Simulation summary

HSE gives a hafnium-on-cadmium substitution in CdCN2 (No. 166) (1 in 8) (remark: doubtful: it includes the strain energy of another functional's geometry) a substitution energy of -0.95 eV.
LDA predicts that a neutral Mo vacancy (next to 2 S and 4 Se) in NbMo3S3Se5 (Cm) (24-atom cell, from the pure elements) (remark: doubtful: it includes the strain energy of another functional's geometry) has a formation energy of 5.30 eV.